At the r2SCAN on HSE06 geometries level, a gold–boron defect pair (Au_Si–B_Si) in Si (charge 0, spin 1, about C1 symmetry, nucleus: Si with 4 Si at 2.35 to 2.39 Å, 3.6 Å from the atom with the most spin) (remark: the ground state is unsure) shows a net spin on the atom (in its Voronoi cell) of 0.046 electrons.